First-principles data

WRh3Pt [P-1] | r²SCAN | plasma energy 4.05 eV | root-mean-square Fermi velocity 3.10 ×10⁵ m/s | ρλ 10.0 ×10⁻¹⁶ Ω m² | minimum plasma frequency 3.49 eV | largest principal value of ωp 4.60 eV | ρλ along the most favorable axis 8.09 ×10⁻¹⁶ Ω m²